DFT results

r²SCAN+rVV10+SOC run on 4Hc-tantalum diselenide [P63mc, #186], I(Se) center (site 2 of 4), 1 out of 24 (remark: doubtful: it includes the strain energy of another functional's geometry) finished: ΔE_sub = 0.19 eV
HSE06+D3(BJ) run on InSnTe [R-3m, #166], nanosheet, layer number N = 1 finished: E_vac − E_VBM = 5.05 eV